Computed values

DD-RSH-CAM gives Li_{Si} in tetragonal O4 Si1 Zr1 [I4_1/amd, No. 141] a shortest Li–O separation, defect charge +3 of 1.81 Å, a Li off-site displacement, q = +3 of 1.88 Å, a shortest Li–O separation, defect charge +2 of 1.75 Å, a Li off-site displacement, q = +2 of 1.86 Å, a shortest Li–O separation, defect charge +1 of 1.75 Å and a Li off-site displacement, q = +1 of 1.76 Å.